According to DFT (r2SCAN), an O atom (neighbours Ga at 1.86 Å (which has 4 O), Ga at 1.95 Å (5 O), In at 2.16 Å (4 O); 3.64 Å from the defect) at interstitial H (charge -1; as H on metal; nearest metals In at 1.7 Å, Zn at 2.7 Å, Zn at 2.9 Å, Ga at 3.3 Å and Ga at 3.8 Å) in amorphous In-Ga-Zn oxide (In:Ga:Zn = 2:3:1) (remark: not checked against measurements; a learned potential made the glass; usually not the lowest form at this charge; includes a lasting rearrangement of the glass; without the cell's charged background, about 0.2 eV higher per unit of positive charge; with the core hole its sign may differ) has an O 1s XPS binding energy shift (initial-state approximation) referenced to the mean of all O sites in the defect-free film of 0.31 eV and an initial-state chemical shift of the O 1s XPS binding energy from the same atom's defect-free value of 1.32 eV.
According to LAK on r2SCAN geometries, an O atom (bonded to 2 In and 1 Ga; 3.97 Å from the defect) at interstitial H (charge -1; as a hydroxyl; nearest metals Ga at 2.3 Å, Ga at 2.5 Å, In at 2.6 Å, Ga at 2.6 Å and In at 2.9 Å) in amorphous InGaO_x (In/Ga = 1/1) (remark: such values missed their lab check; a learned potential made the glass; metals trap two of the electrons, and in HSE06 such forms are almost never as stable as charge +1; includes a lasting rearrangement of the glass) has a ¹⁷O NMR quadrupolar coupling parameter C_Q of 6.73 MHz.
At the DFT (r2SCAN) level, cubic Al3Sc [Pm-3m, cubic] (L12 structure, under a constant hydrostatic pressure of 8 GPa, in shear on (111) along [11-2], other stresses relaxed, stress and strain counted from the hydrostatic state) shows a strain normal to the shear plane at 19.5% shear strain of 2.9 %, a strain normal to the shear plane at 21% shear strain of 3.2 %, a strain normal to the shear plane at 21.9% shear strain of 3.4 %, a strain normal to the shear plane at 22.8% shear strain of 3.5 % and a strain normal to the shear plane at 24.5% shear strain of 3.7 %.
At the r2SCAN+rVV10 level, a single Au atom adsorbed on Al(111) at a biaxial strain of −3% shows an energy change when the adatom swaps with a surface atom of 0.177 eV.
According to harmonic transition-state theory on rev-vdW-DF2, the reaction Ir(MeCp)(chd)* → Ir(MeCp)* + chd* on Ir(211) precovered with 1.6 (MeCp) per nm² (1.82 nm² cell, chd: 1,3-cyclohexadiene) (remark: this method missed its lab check on clean surfaces' barriers; an adsorbate's ring lies on the surface, and has nearly left its metal; may be too fast, as any rise to the separated fragments isn't counted) has a base-10 logarithm of the forward reaction rate constant in s⁻¹ at 200 °C of 0.5, a base-10 logarithm of the forward reaction rate constant in s⁻¹ at 300 °C of 2.8 and a base-10 logarithm of the forward reaction rate constant in s⁻¹ at 400 °C of 4.5.
At the r2SCAN+rVV10 level, polar o-Hf0.5Zr0.5O2 with 12.5% of the cations replaced by Ce ((001) film at -2% biaxial strain, one quasi-random Hf14Zr14Ce4O64 cell, uniform polarization reversal through the tetragonal structure) shows a mean anion displacement between the two polarization states, relative to the cations of 0.556 Å and a path-averaged dynamical charge of the anion of -2.02 e.
At the DFT (r2SCAN) level, a substitutional hafnium impurity at the silicon site (Hf_Si) in hexagonal TaSi2 [P6_222, hexagonal] shows a QTAIM atomic charge q(Hf) of 1.21 e, a local magnetic moment on Hf of 0 μB, a relaxation volume of 11.4 Å³, a closest Hf-Si contact of 2.67 Å and a closest Hf-Ta contact of 2.73 Å.
At the CCSD(T)//ωB97X-D3(BJ) level, the gas-phase ion-pair formation e⁻ + Si(NMe2)2(OMe) → Si(NMe2)(OMe)⁺ + NMe2⁻ + e⁻ (remark: not checked against measurements) shows a 0 K thermochemical limit for the reaction of 9.46 eV.
At the r2SCAN on HSE06 geometries level, F on O's site next to a vacancy of O in HfSiO4 [I41/amd] (charge 0, spin 1/2, about Cs symmetry, nucleus: O with 1 Si at 1.69 Å and 2 Hf at 2.11 to 2.25 Å, 1.69 Å from the atom with the most spin, mean of 2 alike) (remark: this charge is never the stable one) shows a ¹⁷O quadrupolar coupling constant CQ of -3.19 MHz and a net spin within the atom's Voronoi cell of 0.024 electrons.
According to hybrid DFT (HSE06), a vacant O site with NH introduced, near the interface of amorphous SiO2 on amorphous InGaZnO4 (1.3 Å into the amorphous InGaZnO4 from interface 1) (remark: one site in one model; shallow levels aren't counted; the passivant doesn't stay bonded at the defect; the defect moves or rebonds away from this site; a more oxidized form may be more stable) has a thermodynamically stable charge state with EF at the valence band maximum of amorphous InGaZnO4 of 6 e.
At the DFT (r2SCAN) level, one impact of a neutral 25 eV Ar atom on bare a-InGaZnO4 (incident along the normal, on a line that passes 0.86 Å from O 2.0 Å below the top and 1.02 Å from Zn 2.0 Å below the top, slab at 0 K, at the moment of the greatest force on the projectile) (remark: not checked against measurements; one trajectory, not a mean; a learned potential made the glass) shows a relative potential energy (reference: substrate at rest, projectile far from the surface) of 14.25 eV.
According to r2SCAN with HSE06 band edges, a substitutional tin impurity at the silicon site (Sn_Si) in orthorhombic Si2CN4 [Aea2, orthorhombic] (remark: a further charge may be stable) has a highest stable defect charge state of 0.00 e and a lowest stable charge state of -2 e.
At the optB88-vdW//rev-vdW-DF2 level, MoCp2Cl2 adsorbed on Mo(110) precovered with 9.1 NH per nm² (1.75 nm² cell) (remark: the same calculation in rev-vdW-DF2 missed its lab check on clean surfaces; the layer rearranges into a higher form than its reference, and a lower one may exist; an adsorbed state may be short-lived; it may split as it lands; the layer has a lower arrangement that the search missed; it binds differently on the clean surface) shows a ΔE_ads relative to the clean surface (positive = weaker adsorption) of 1.43 eV.
According to r2SCAN on HSE06 geometries, Mg on Zr's site next to a vacancy of O in monoclinic ZrO2 [P21/c] (charge -1, spin 1/2, on the O site with 3 Zr at a mean 2.09 Å, about C1 symmetry, nucleus: O with 4 Zr at 2.16 to 2.28 Å, 2.23 Å from the atom with the most spin) has a ¹⁷O quadrupolar coupling constant CQ of -0.59 MHz and a net spin within the atom's Voronoi cell of 0.011 electrons.
At the RPBE//rev-vdW-DF2 level, the reaction Al(N(CH3)2)2* + ZrBr4* → Al(N(CH3)2)2Br* + ZrBr3* on Al-terminated D023-ZrAl3(110) (remark: this method puts whole depositions too far uphill) shows a ΔE_rxn (species adsorbed separately) of 0.38 eV.
According to r2SCAN+rVV10, RuCp2 adsorbed on hydroxylated tetragonal SrTiO3(001), SrO-ended, with 3.3 OH that bridge two Sr and 3.3 lattice OH per nm² (coverage 0.83 per nm², intact) (remark: the real surface's reconstruction is left out; the surface is metastable, as it has a lower form) has an adsorbate charge state from Bader charge analysis (net charge, electron gain negative) of -0.04 e and an adsorption-induced change in vacuum level, ΔE_vac of -0.02 eV.
According to DFT (r2SCAN), an O atom (bonded to 1 In and 3 Zn; 2.99 Å from the defect) at an O vacancy holding one H (charge -1; as H on metal; the missing O was bonded to 1 In and 3 Zn; nearest metals Zn at 1.7 Å, Zn at 1.9 Å, In at 2.1 Å, Zn at 2.6 Å and Zn at 2.9 Å) in amorphous InZnO_x (In/Zn = 1/5) (remark: not checked against measurements; a learned potential made the glass; it may ionize in a larger cell; metals trap two of the electrons, and in HSE06 such forms are almost never as stable as charge +1; without the cell's charged background, about 0.2 eV higher per unit of positive charge; with the core hole its sign may differ) has an O 1s XPS binding energy shift (initial-state approximation) referenced to the mean of all O sites in the defect-free film of -0.07 eV and an initial-state chemical shift of the O 1s XPS binding energy from the same atom's defect-free value of -0.28 eV.
According to PBEsol ΔSCF on r2SCAN+rVV10 geometries, an F atom (bonded to Si, and to Hf of the surface; one of 3 alike) of intact adsorbed SiF4 on amorphous HfO2 with 6.7 F atoms/nm² (coverage 0.84 per nm²) (remark: not checked against measurements; one small patch, and a learned potential made the glass; the surface is metastable, as it has a lower form; a bond of the surface opens) has a F 1s binding energy shift relative to F bonded to Si in gas-phase SiF4 of -2.73 eV.
According to RPBE on rescaled r2SCAN geometries, phosphorus diffusing interstitially in tetragonal WSi2 [I4/mmm, tetragonal] (on the way P takes a site of Si and pushes that atom out) (remark: not checked against measurements; reaching this path from the most stable site may cost more) has a 3D migration energy barrier Em without zero-point correction of 1.15 eV and a migration energy Em for three-dimensional diffusion including r2SCAN ZPE of 1.14 eV.
According to harmonic transition-state theory on r2SCAN+rVV10//rev-vdW-DF2, the reaction SiH3Cl* → SiH2Cl* + H* on Si-terminated CoSi2(111) precovered with 3.4 acac per nm² (1.49 nm² cell, acac: acetylacetonate) (remark: the same calculation in rev-vdW-DF2 missed its lab check on clean surfaces' barriers; the layer has a lower arrangement that the search missed; a lower path, on which other bonds change too, may exist; a lower path may have been missed; DFT didn't follow the whole path) has a base-10 logarithm of the forward reaction rate constant in s⁻¹ at 200 °C of 0.4, a base-10 logarithm of the forward reaction rate constant in s⁻¹ at 300 °C of 2.2, a base-10 logarithm of the forward reaction rate constant in s⁻¹ at 400 °C of 3.5 and a log10 of the reactive sticking coefficient at 300 °C, neglecting site blocking by the layer of -10.8.
At the HSE06 on r2SCAN geometries level, a Zn atom (bonded to 5 O; 3.48 Å from the defect) at an O vacancy (charge +2; the missing O was bonded to 1 In, 2 Ga and 1 Zn; nearest metals In at 2.3 Å, Ga at 2.3 Å, Ga at 2.4 Å, Zn at 2.9 Å and Ga at 3.0 Å) in amorphous In-Ga-Zn oxide (In:Ga:Zn = 3:2:1) (remark: such values missed their lab check; a learned potential made the glass; the sign means little, as η is near 1) shows a ⁶⁷Zn quadrupolar coupling constant C_Q of -15.0 MHz.
At the HSE06 ΔSCF on r2SCAN geometries level, an O atom (of a hydroxyl; neighbours Ga at 1.88 Å (which has 5 O), Zn at 2.01 Å (5 O); H at 0.972 Å; 0.97 Å from the defect) at interstitial H (charge -1; as a hydroxyl; nearest metals Ga at 2.4 Å, Zn at 2.5 Å, Zn at 2.7 Å, Ga at 3.2 Å and Ga at 3.2 Å) in amorphous GaZnO_x (Ga/Zn = 2/1) (remark: a learned potential made the glass; metals trap two of the electrons; without the cell's charged background, about 0.2 eV higher per unit of positive charge) shows an EB(O 1s) − ⟨EB(O 1s, defect-free film)⟩ of 1.23 eV.
According to harmonic transition-state theory on optB88-vdW//rev-vdW-DF2, the dissociation step *RhCl(CO)2 → *RhCl(CO) + *CO on H/Rh(211) with 11.2 H atoms per nm² already on the surface (1.07 nm² cell) (remark: the same calculation in rev-vdW-DF2 missed its lab check on clean surfaces' barriers; the barrier may be too high, as the path starts above the reactants' lowest state; may be too fast, as any rise to the separated fragments isn't counted) has a base-10 logarithm of the forward reaction rate constant in s⁻¹ at 200 °C of 8.6, a base-10 logarithm of the forward reaction rate constant in s⁻¹ at 300 °C of 9.3 and a base-10 logarithm of the forward reaction rate constant in s⁻¹ at 400 °C of 9.8.
At the PBEsol on r2SCAN geometries level, iron diffusing by the vacancy mechanism in hexagonal V2AlC [P6_3/mmc, hexagonal] (on Al's site, paired with a vacancy of Al) (remark: the same calculation in r2SCAN missed its lab check) shows an activation energy of diffusion at a fixed vacancy concentration of 1.02 eV.
At the dielectric-dependent range-separated hybrid r2SCAN level, Sb on Bi's site in free-standing monolayer BiOCl (remark: one charge is never the lowest in HSE06 (negative U); such values missed their lab check) shows a (2+/+) defect level above the top of the valence band of 2.02 eV, a (2+/+) defect level below the bottom of the conduction band of 2.91 eV, a charge-state transition energy E(+2/+1) on the absolute vacuum scale of -6.79 eV, a (+/0) defect level above the top of the valence band of 1.32 eV, a (+/0) defect level below the bottom of the conduction band of 3.61 eV and a charge-state transition energy E(+1/0) on the absolute vacuum scale of -7.48 eV.
According to LAK with a full core hole on r2SCAN geometries, an O atom (neighbours Zn at 1.87 Å (which has 4 O), Ga at 1.92 Å (6 O), In at 2.03 Å (6 O)) in non-crystalline In–Ga–Zn oxide with [In]:[Ga]:[Zn] = 3:1:1 (defect-free, quenched sample 8, 1 eV broadening, energy scale calibrated to ZnO's measured peak) (remark: not checked against measurements; a learned potential made the glass) has a σ_peak (O K-edge absorption, 1st of 4 peaks) of 0.88 Mb, an O K-edge XAS peak cross-section (peak 2 of 4) of 0.77 Mb, an O K-edge absorption cross section at the 3rd of 4 peaks of 0.79 Mb and an O K-edge XAS intensity at the top of peak 4 of 4 (as a cross section) of 0.84 Mb.
At the RPBE + harmonic transition-state theory on rescaled r2SCAN geometries and vibrations level, sulfur diffusing interstitially in trigonal Ta2N [P-31m, trigonal] (at rest S takes a site of N and pushes that atom out, in the fastest direction, within the (001) plane, under 1 bar of S2, as if the solution stayed dilute and no compound formed) (remark: not checked against measurements; the lowest interstitial has a host atom off its site, which may take a high barrier to reach; in the undisturbed crystal it would dissolve less, bind to vacancies more strongly and perhaps move faster; one saddle of the network is mostly a move of host atoms, with an assumed prefactor; reaching this path from the most stable site may cost more) shows a log10 P (permeability in atoms/m/s, T = 100 °C) of -39.8, a log10 P (permeability in atoms/m/s, T = 400 °C) of -14.5 and a log10 P (permeability in atoms/m/s, T = 800 °C) of -2.7.
According to PBEsol ΔSCF on HSE06 geometries, a Hf atom (bonded to 6 O at 1.98 to 2.28 Å; 3.0 Å from the defect's centre; 1.7 Å into the amorphous HfO2 from the interface) at N on O's site with added H (charge +6; 1.2 Å into the amorphous In3GaZn2O8 from the interface) in a stack of amorphous In3GaZn2O8 with an amorphous HfO2 overlayer (remark: atoms' shifts narrowly missed their lab check; one small model of the interface; includes a wider rearrangement of the stack; atoms move off their sites; the frozen core made Hf's shifts 21% too large in test molecules) has a core-level shift (CLS) of Hf 4f from its mean binding energy inside the pristine (defect-free) amorphous HfO2 of 1.03 eV, a Hf 4f initial-state shift with respect to the average binding energy in the interior of the amorphous HfO2 without the defect of 0.97 eV and a final-state relaxation component of the hafnium 4f photoemission shift from the average line inside the amorphous HfO2 before the defect is introduced of 0.06 eV.
At the RPBE//rev-vdW-DF2 level, the reaction C2H2* → 2 CH* on Al-terminated θ-CuAl2(001) precovered with 5.5 N per nm² (1.46 nm² cell) (remark: the surface itself rearranges; the layer rearranges into a higher form than its reference, and a lower one may exist; an adsorbed state may be short-lived; the barrier may be too high, as the path starts above the reactants' lowest state) shows a forward barrier Ea,fwd, referenced to the adsorbed reactant of 1.14 eV.
According to LC-ωPBE-D3(BJ)/SMD//B3LYP-D4, the solution-phase reaction H3PO4 + Sn(OH)3(NHSnF3) → SnF3(OP(O)(OH)2) + Sn(OH)3(NH2) (solvent: water) (undissociated molecules at 1 mol/L in pure water, no explicit solvent) (remark: checked against only a few measurements) has a Gibbs free energy change for the reaction at 25 °C of 12.6 kJ/mol.
At the hybrid DFT (HSE06) level, the polar Pca2₁ phase of ZrO2 with 6.25 cat.% Mg and 12.5 cat.% Nb (stress-free, one quasi-random Zr26Nb4Mg2O64 cell) (remark: not checked against measurements) shows a unit-cell dimension a of 5.262 Å, a b-axis lattice constant of 5.024 Å and a c-axis lattice constant of 5.062 Å.
According to r2SCAN+rVV10, a substitutional iodine impurity at the sulfur site (I_S) in 1T-HfS2 [P-3m1, trigonal] has an iodine Bader net charge at a total defect charge of +1 of -0.49 e.